Computed values

## hexagonal La2O3 (space group P-3m1), F-on-O substitution paired with a N-on-O substitution, charge -1, spin 1/2, on the O site with 6 La at a mean 2.73 Å and the O site with 4 La at a mean 2.39 Å, about Cs symmetry, nucleus: La with 7 O at 2.36 to 2.90 Å, with the most spin, mean of 2 alike
DD-PBE0 on HSE06 geometries results
remark: hardly checked against measurements for such a metal; this charge is never the stable one; the defect's images may have set the spin's place; the orbital term is left out, and may be large; the isotropic part lacks core polarization
isotropic ¹³⁹La hyperfine coupling a: 1.42 MHz
axial ¹³⁹La hyperfine coupling b (A∥ = a + 2b): 6.24 MHz